Simulation summary

## ordered CaCd$_{0.5}$Zn$_{0.5}$SeS (space group C2)
r2SCAN+D3(BJ)-ATM results
E$_f$: -1.43 eV atom⁻¹

## Sr$_2$SBr$_2$ (space group R-3m)
RPA@r2SCAN results
E$_f$: -2.51 eV atom⁻¹

## TiMo$_2$Cr (space group P4/mmm)
DFT-r2SCAN results
E$_f$: 0.05 eV atom⁻¹

## CaPtSn (space group P4/nmm)
DFT-PBEsol results
E$_f$: -0.77 eV atom⁻¹

## Ti$_6$Co$_4$CuAg (space group I4/mmm)
MACE-MPA-0 (machine-learned potential) results
E$_f$: -0.26 eV atom⁻¹

## MgScSi$_2$ (space group P4/mmm)
DFT (LDA) results
E$_f$: -0.40 eV atom⁻¹

## Hf$_2$Sn$_2$O (space group P4/mmm)
MACE-MPA-0 (machine-learned potential) results
E$_f$: -0.73 eV atom⁻¹

## CsK2Br3 (space group I4/mmm)
rev-vdW-DF2 results
E$_f$: -1.98 eV atom⁻¹

## NiV (space group Pm-3m)
DFT-r2SCAN results
E$_f$: -0.05 eV atom⁻¹

## ordered Ga$_{0.8}$Al$_{0.2}$As (space group I-4)
DFT-r2SCAN results
E$_f$: -0.49 eV atom⁻¹

## AuCuIn$_2$S$_4$ (space group I-4)
BEEF-vdW results
E$_f$: -0.43 eV atom⁻¹

## NbSe$_2$Cl$_2$ (space group C2/m)
r2SCAN+rVV10 results
remark: doubtful: it includes the strain energy of another functional's geometry
E$_f$: -1.15 eV atom⁻¹

## ordered Ga$_{0.6}$In$_{0.4}$P$_{0.8}$Sb$_{0.2}$ (space group Imm2)
PET-MAD-S 1.6 (machine-learned potential) results
E$_f$: -0.36 eV atom⁻¹

## CsTaOCl$_4$ (space group C2)
SevenNet-0 (machine-learned potential) results
E$_f$: -1.96 eV atom⁻¹

## NbTi$_3$Ge$_2$ (space group I4mm)
DFT (LDA) results
E$_f$: -0.64 eV atom⁻¹

## BaSrAuO$_2$I (space group C2/m)
DFT-PBEsol results
E$_f$: -1.97 eV atom⁻¹

## BaSr$_2$Pb$_3$Se$_4$S$_2$ (space group C2)
DFT-r2SCAN results
E$_f$: -1.52 eV atom⁻¹

## Y$_6$Pd$_2$LiAg$_3$ (space group I4mm)
r2SCAN+SOC results
E$_f$: -0.47 eV atom⁻¹

## Sc3BiSeTe5 (space group Cm)
DFT (LDA) results
remark: doubtful: it includes the strain energy of another functional's geometry
E$_f$: -0.99 eV atom⁻¹

## SrPtSb (space group P63/mmc)
DFT-r2SCAN results
E$_f$: -1.07 eV atom⁻¹

## Ca$_3$Hg$_2$P$_4$ (space group C2/m)
r2SCAN+D3(BJ)-ATM results
E$_f$: -0.83 eV atom⁻¹

## LiIn$_2$AsS$_2$ (space group I-4m2)
vdW-DF-cx results
E$_f$: -0.74 eV atom⁻¹

## BeMgGe$_2$As$_4$ (space group I-42m)
DFT-PBEsol results
E$_f$: -0.15 eV atom⁻¹

## Ba2PbGeO6 (space group P21)
DFT (LDA) results
remark: doubtful: it includes the strain energy of another functional's geometry
E$_f$: -2.21 eV atom⁻¹